First-principles data

LuZrHgTl₅ [#123], spin-orbit: if heavy by Eliashberg theory (on r²SCAN's linear response, with PBEsol's spin-orbit correction) -> superconducting temperature by isotropic Eliashberg theory in r2SCAN, with any correction for spin-orbit coupling 2.9 K, superconducting temperature by anisotropic Eliashberg theory in r2SCAN, with any correction for spin-orbit coupling 2.9 K, electron-phonon coupling λ in r2SCAN, with any correction for spin-orbit coupling 0.83, logarithmic mean energy of the phonons that couple in r2SCAN, with any correction for spin-orbit coupling 6.4 meV, Sommerfeld coefficient γ in r2SCAN, with any correction for spin-orbit coupling 17.31 mJ/(mol K²), London penetration depth without defects in r2SCAN, with any correction for spin-orbit coupling 59 nm
Lu₂CO [#123] by r²SCAN -> magnetic moment 0.00 μB/atom
K7GaSbP [C2/m] by r²SCAN -> energy above competing phases 92 meV/atom, states at Fermi level 0.35 per eV per atom
RuS2 [Pnnm], (110) surface by r²SCAN (remark: may be polar) -> surface energy 1.40 J/m2
Mg11Zn(NO3)2(OH)14F8 [P1] by r²SCAN+rVV10 -> volume 9.5 Å³/atom
TaOF2 [P4/mmm] by r²SCAN+rVV10 -> volume 16.0 Å³/atom
Ag₄Hf₃S₈ [#198] by r²SCAN -> volume 21.8 Å³/atom
(001)-oriented Bi₂₄V₂O₄₁ surface [#16] by r²SCAN -> surface energy 0.60 J/m2